Computed values

La4Ge5Si2 in P2/m, No. 10 by r2SCAN => bulk modulus 73 GPa
Ru7TiO16 in Immm, No. 71 by GW (G0W0@HSE06) => distance between the two spins' valence tops 0.00 eV, distance between the two spins' conduction bottoms 0.08 eV, quasiparticle weight at valence top 0.74, quasiparticle weight at conduction bottom 0.75
Ga6Ni6Mg in Immm, No. 71 by r2SCAN => states at the Fermi level 0.47 per eV per atom
NiP4 in C2/m, No. 12 by r2SCAN => wavelength (dip in reflectance) 450 nm, reflectance (dip in reflectance) 39 %
Ra2CrF6 in Cmce by r2SCAN+U => other spins edge below the valence band top 4.37 eV, other spins edge above the conduction band bottom 0.15 eV
RuCs6F12 in R-3, No. 148 by HSE06 => theoretical band gap 0.0 eV
Sc3Ca2Sb4 in P2_1/c, No. 14 by r2SCAN+rVV10 => volume 26 Å³ per atom
CaK2P4O12 in I-4, No. 82 by r2SCAN => mean Bader basin volume (K) 18.8 Å³, mean Bader basin volume (Ca) 12.1 Å³, mean Bader basin volume (P) 2.9 Å³, mean Bader basin volume (O) 16.1 Å³
C2H6Br2SSe in P2_1/c, No. 14 by r2SCAN+rVV10 shifted to the HSE06 gap => refractive index at long wavelengths 2.09, electronic permittivity 4.37, refractive index at 589 nm 2.21, birefringence at long wavelengths 0.469, birefringence at 589 nm 0.585, Abbe number 11
ZnIr2Y3 in P4/mmm, No. 123 by r2SCAN => permittivity at 633 nm (ε1) -6.2, permittivity at 633 nm (ε2) 12
SnGaRh3Ca in P-6m2, No. 187 by r2SCAN => permittivity at 633 nm (ε1) -6.6, permittivity at 633 nm (ε2) 17
TaHf5C4 in C2/m, No. 12 by r2SCAN => bulk modulus 194 GPa
Rh3W in P6_3/mmc, No. 194 by r2SCAN => elastic constant (C11) 512 GPa, elastic constant (C12) 193 GPa, elastic constant (C13) 211 GPa, elastic constant (C33) 565 GPa, elastic constant (C44) 130 GPa
FeN2F2 in C2/m, No. 12 by r2SCAN+rVV10 => elastic constant (C11) 81.0 GPa, elastic constant (C12) 33.4 GPa, elastic constant (C13) 12.4 GPa, elastic constant (C22) 80.3 GPa, elastic constant (C23) 10.3 GPa, elastic constant (C33) 18.1 GPa
Ag2RuLa8C in P-1, No. 2 by r2SCAN (remark: metallic, and in good metals electrons carry most of the heat) => bulk over shear modulus 2.56, longitudinal sound speed 2.94 km/s, transverse sound speed 1.49 km/s, mean sound speed 1.67 km/s, Debye temperature 158 K, minimum lattice thermal conductivity 0.33 W/(m K)
Mn2Ni9Ge in P4/mmm by r2SCAN => interband ε2 (0.5 eV) 44, interband ε2 (0.75 eV) 37, interband ε2 (1 eV) 37, interband ε2 (1.25 eV) 35, interband ε2 (1.5 eV) 29, interband ε2 (2 eV) 28
PdIrY2 in Fm-3m, No. 225 by r2SCAN => states at Fermi level with spin-orbit coupling 0.47 per eV per atom
CsFePO4·6H2O in P1, No. 1 by HSE06 => theoretical band gap 3.8 eV
La2FeGe2 in C2/m by r2SCAN => states at the Fermi level per eV per atom of its element (La 5d) 0.34, states at the Fermi level per eV per atom of its element (La 4f) 0.045, states at the Fermi level per eV per atom of its element (Fe 3d) 0.64, states at the Fermi level per eV per atom of its element (Ge 4s) 0.008, states at the Fermi level per eV per atom of its element (Ge 4p) 0.095
Bi3ScS6 in P21/m by r2SCAN+rVV10 shifted to the HSE06 gap => theoretical onset above band gap 0.42 eV, onset of direct absorption at 10 per μm 2.50 eV, direct absorption at 589 nm 3.2 per μm, efficiency of an ideal solar cell 0.5 μm thick by direct absorption 18.7 %
Cs2Na(CO3)2 in R-3m by r2SCAN => nearest neighbours (C–O) 1.28 Å, nearest neighbours (Na–O) 2.46 Å, nearest neighbours (Cs–O) 3.07 Å
BiLuTe3 in R3m, No. 160 by r2SCAN+rVV10 => volume 34 Å³ per atom
MnAgAs2O7 in C2, No. 5 by HSE06 => sizes of the largest moments within atomic spheres (Mn) 3.40 μB
PtPdRhRu in P4mm, No. 99 by r2SCAN => interband ε2 (0.5 eV) 256, interband ε2 (0.75 eV) 147, interband ε2 (1 eV) 94, interband ε2 (1.25 eV) 72, interband ε2 (1.5 eV) 47, interband ε2 (2 eV) 28
CrP3O9 in P2_1/c, No. 14 by r2SCAN+U => bulk over shear modulus 1.33, longitudinal sound speed 6.63 km/s, transverse sound speed 4.06 km/s, mean sound speed 4.49 km/s, Debye temperature 545 K, minimum lattice thermal conductivity 1.4 W/(m K)
RbRhSe2O8 in R-3, No. 148 by r2SCAN => mean Bader basin volume (Rb) 27.5 Å³, mean Bader basin volume (Rh) 11.6 Å³, mean Bader basin volume (Se) 8.5 Å³, mean Bader basin volume (O) 15.2 Å³
RbK3In2Br6 in C2/m by HSE06 => theoretical band gap 3.8 eV
CuMg7 in P-6m2, No. 187 by r2SCAN => interband ε2 (3 eV) 3.4, interband ε2 (5 eV) 0.88
Ni3CoFe in Cmcm, No. 63 by r2SCAN (remark: metallic, and in good metals electrons carry most of the heat) => bulk over shear modulus 2.17, longitudinal sound speed 6.20 km/s, transverse sound speed 3.31 km/s, mean sound speed 3.70 km/s, Debye temperature 498 K, minimum lattice thermal conductivity 1.5 W/(m K)
Pt10CaBa in Pmmm, No. 47 by r2SCAN => states at the Fermi level 0.54 per eV per atom
Eu2CN2Cl2 in C2/m, No. 12 by r2SCAN => elastic constant (C46) 2.6 GPa
La5O10Se2Br3 in C2/m, No. 12 by r2SCAN shifted to the HSE06 gap => refractive index at 589 nm (at 33° from c) 1.94, refractive index at 589 nm (along b) 2.00, refractive index at 589 nm (at 29° from a) 2.03